DFT results

With rev-vdW-DF2, we obtain for Rh(PF3)2* → Rh(PF3)* + PF3* on Si-terminated RhSi(011) (MnP type, lattice parameters b < a < c) (remark: this method missed its lab check) a barrier height from the adsorbed reactant to the transition state of 1.40 eV.

Calculations on splitting of chemisorbed CH3CHCH2 into adsorbed CH3CHCH and a hydrogen adatom on Al-terminated RuAl(100) with rev-vdW-DF2 (remark: this method missed its lab check) yield a barrier height from the adsorbed reactant to the transition state of 1.16 eV and an energy of the activated complex relative to the reactant in the gas phase of 0.29 eV.

Calculations on the surface reaction Mo(NH3)Cl2(ads) → Mo(NH3)Cl(ads) + Cl(ads) on the Mo/N-terminated (001) plane of β-Mo2N with RPBE//rev-vdW-DF2 yield a barrier height from the adsorbed reactant to the transition state of 0.50 eV.

With rev-vdW-DF2, we obtain for the reaction Pt(acac)* → Pt* + acac* on Pt(111) (acac: acetylacetonate) (remark: this method missed its lab check) a barrier height from the adsorbed reactant to the transition state of 0.83 eV.

Calculations on SiH2Cl(a) → SiH2(a) + Cl(a) on the Ru(0001) facet with rev-vdW-DF2 (remark: this method missed its lab check) yield a barrier height from the adsorbed reactant to the transition state of 0.29 eV.

With rev-vdW-DF2, we obtain for the reaction Rh(acac)(CO)2* → Rh(acac)(CO)* + CO* on Rh(111) precovered with 5.1 O per nm² (1.57 nm² cell, acac: acetylacetonate) (remark: this method missed its lab check on clean surfaces' barriers) a barrier height from the adsorbed reactant to the transition state of 0.48 eV, an energy of the activated complex relative to the reactant in the gas phase of -2.07 eV and a transition-state energy relative to that on the clean surface, both referenced to the gas phase of 0.97 eV.

With optB88-vdW//rev-vdW-DF2, we obtain for the reaction CH2CNCH2* → CH2CN* + CH2* on Si-terminated IrSi(011) (axes b < a < c) (remark: the same calculation in rev-vdW-DF2 missed its lab check) a barrier height from the adsorbed reactant to the transition state of 0.77 eV.

With rev-vdW-DF2, we obtain for CH3CHCH2(ads) → CH3CHCH(ads) + H(ads) on hexagonal MoSi2(10-11) (Si termination) (remark: this method missed its lab check) a barrier height from the adsorbed reactant to the transition state of 0.73 eV and an energy of the activated complex relative to the reactant in the gas phase of -0.67 eV.

With RPBE//rev-vdW-DF2, we obtain for the elementary step Al(CH2CHCH2)I2* → Al(CH2CHCH2)I* + I* at the Al/Ir-terminated (110) surface of IrAl a barrier height from the adsorbed reactant to the transition state of 0.24 eV and an energy of the activated complex relative to the reactant in the gas phase of -1.70 eV.

With r2SCAN+rVV10//rev-vdW-DF2, we obtain for the reaction Co(acac)3* → Co(CH3C(O)CHC(CH2)O)(acac)2* + H* on Co/Si-terminated CoSi(100) (acac: acetylacetonate) (remark: the same calculation in rev-vdW-DF2 missed its lab check; the slab's lower magnetic state isn't used) a barrier height from the adsorbed reactant to the transition state of 0.72 eV and an energy of the activated complex relative to the reactant in the gas phase of -1.83 eV.

With r2SCAN+rVV10//rev-vdW-DF2, we obtain for CO2* dissociation to CO* and O* on NiSi(010) with mixed Ni/Si termination (indexed with b < a < c) (remark: the same calculation in rev-vdW-DF2 missed its lab check) a barrier height from the adsorbed reactant to the transition state of 0.64 eV and an energy of the activated complex relative to the reactant in the gas phase of -0.67 eV.

Calculations on PO* dissociation to O* and P* on the Al-terminated Al3Ti(110) surface with optB88-vdW//rev-vdW-DF2 (remark: the same calculation in rev-vdW-DF2 missed its lab check; the saddle is mainly another motion than the bond's breaking) yield a barrier height from the adsorbed reactant to the transition state of 0.14 eV.

With rev-vdW-DF2, we obtain for the elementary step Si3H8* → SiH3SiHSiH3* + H* on the Ru/Si-terminated (110) surface of RuSi in the CsCl structure type (remark: this method missed its lab check; an adsorbate has partly split; the surface itself rearranges; it probably has a faster way to split) a barrier height from the adsorbed reactant to the transition state of 0.67 eV.

Calculations on the elementary step CO* -> C* + O* on the Mo(110) surface with RPBE//rev-vdW-DF2 yield a barrier height from the adsorbed reactant to the transition state of 1.03 eV and an energy of the activated complex relative to the reactant in the gas phase of -0.42 eV.

With r2SCAN+rVV10//rev-vdW-DF2, we obtain for the reaction AlClI2* → AlClI* + I* on Al-terminated θ-CuAl2(001) (remark: the same calculation in rev-vdW-DF2 missed its lab check) a barrier height from the adsorbed reactant to the transition state of 0.22 eV and an energy of the activated complex relative to the reactant in the gas phase of -1.85 eV.

With rev-vdW-DF2, we obtain for the elementary step TaNI4* → TaNI3* + I* on the N-terminated (10-11) surface of ε-phase TaN (remark: this method missed its lab check) a barrier height from the adsorbed reactant to the transition state of 0.01 eV.

Calculations on CH3C* → CH2C* + H* on the Sc/Si-terminated ScSi(010) surface (lattice constants c < a < b) with RPBE//rev-vdW-DF2 yield a barrier height from the adsorbed reactant to the transition state of 0.87 eV.

With rev-vdW-DF2, we obtain for the reaction chd* → cyclo[CH2CHCHCHCHCH]* + H* on Si-terminated Mo5Si3(110) (chd: 1,3-cyclohexadiene) (remark: this method missed its lab check; the barrier may be too low, as DFT didn't follow the whole path) a barrier height from the adsorbed reactant to the transition state of 1.01 eV and an energy of the activated complex relative to the reactant in the gas phase of -0.83 eV.

With RPBE//rev-vdW-DF2, we obtain for cyclo[CCCHCHCH]* → CCHCHCHC* on the Al-terminated (110) slab of Al3Ta a barrier height from the adsorbed reactant to the transition state of 0.82 eV.

Calculations on splitting of chemisorbed SiBrCl2 into adsorbed SiCl2 and a bromine adatom on Si-terminated Mo3Si(110) with optB88-vdW//rev-vdW-DF2 (remark: the same calculation in rev-vdW-DF2 missed its lab check) yield a barrier height from the adsorbed reactant to the transition state of 0.23 eV.

With RPBE//rev-vdW-DF2, we obtain for the reaction CHCHCHCHCH* → CHCHCH* + C2H2* on Si-terminated CoSi2(111) a barrier height from the adsorbed reactant to the transition state of 0.91 eV.

With RPBE//rev-vdW-DF2, we obtain for the dissociation of SiH3OC(CH3)(CHC(CH3)(O))* into acac* and SiH3* on Si-terminated PtSi(011) (b < a < c setting) (acac: acetylacetonate) (remark: a lower, chelated state may have been missed; the saddle is mainly another motion than the bond's breaking) a barrier height from the adsorbed reactant to the transition state of 0.93 eV.

With r2SCAN+rVV10//rev-vdW-DF2, we obtain for the reaction CHNH* → HCN* + H* on Si-terminated TaSi2(10-12) (remark: the same calculation in rev-vdW-DF2 missed its lab check; the surface itself rearranges) a barrier height from the adsorbed reactant to the transition state of 1.16 eV.

With optB88-vdW//rev-vdW-DF2, we obtain for the reaction Ir(EtCp)(cod)* → Ir(cyclo[CCH2CH2CHCHCH2CH2CH])(EtCp)* + H* on Ir(211) (cod: 1,5-cyclooctadiene) (remark: the same calculation in rev-vdW-DF2 missed its lab check) a barrier height from the adsorbed reactant to the transition state of 0.30 eV and an energy of the activated complex relative to the reactant in the gas phase of -3.86 eV.